DFT results

Li2GeO3 (space group C2/c, monoclinic), compare: mixture
functional: LDA against the same mixture
LDA energy relative to the mixture of competing phases: -69 meV atom⁻¹

Y3Co8Ge (space group P6_3/mmc, hexagonal), compare: mixture
functional: LDA against the same mixture relaxed again
LDA energy relative to the mixture of competing phases: -18 meV atom⁻¹

LuPt2In (space group P6_3/mmc, hexagonal), compare: mixture
functional: LDA against the same mixture relaxed again
LDA energy relative to the mixture of competing phases: -12 meV atom⁻¹

Ba8ScHf3Ta4O24 (space group Pm-3m), compare: mixture
functional: LDA against the same mixture relaxed again
LDA energy relative to the mixture of competing phases: -6 meV atom⁻¹

CsZr14S12 (space group Cmmm, orthorhombic), compare: mixture
functional: LDA against the same mixture relaxed again
LDA energy relative to the mixture of competing phases: 87 meV atom⁻¹

Fe7Co11 (space group Cmmm, orthorhombic), compare: mixture
functional: LDA against the same mixture relaxed again
LDA energy relative to the mixture of competing phases: 32 meV atom⁻¹

Zr9N11 (space group P2/m), compare: mixture
functional: LDA against the same mixture relaxed again
LDA energy relative to the mixture of competing phases: 102 meV atom⁻¹

LaCo3Ni2 (space group P6/mmm, hexagonal), compare: mixture
functional: LDA against the same mixture relaxed again
LDA energy relative to the mixture of competing phases: 83 meV atom⁻¹

TiNb7N12 (space group Pm, monoclinic), compare: mixture
functional: LDA against the same mixture relaxed again
LDA energy relative to the mixture of competing phases: 12 meV atom⁻¹

Mn2TiSi4O12 (space group P-1, triclinic), compare: mixture
functional: LDA against the same mixture relaxed again
LDA energy relative to the mixture of competing phases: 50 meV atom⁻¹

ZrRh3Au2 (space group P-3m1), compare: mixture
functional: LDA against the same mixture relaxed again
LDA energy relative to the mixture of competing phases: 27 meV atom⁻¹

AlCr2N3 (space group P-3m1, trigonal), compare: mixture
functional: LDA against the same mixture
LDA energy relative to the mixture of competing phases: 32 meV atom⁻¹

K4Hf3Ti9N16 (space group Pm, monoclinic), compare: mixture
functional: LDA against the same mixture relaxed again
LDA energy relative to the mixture of competing phases: 26 meV atom⁻¹

Hf5Ti2N8 (space group Immm, orthorhombic), compare: mixture
functional: LDA against the same mixture relaxed again
LDA energy relative to the mixture of competing phases: 24 meV atom⁻¹

LaI2Cl (space group Cmcm, orthorhombic), compare: mixture
functional: LDA against the same mixture
LDA energy relative to the mixture of competing phases: 19 meV atom⁻¹

Ba7Ta8O24 (space group Pm-3m), compare: mixture
functional: LDA against the same mixture relaxed again
LDA energy relative to the mixture of competing phases: -31 meV atom⁻¹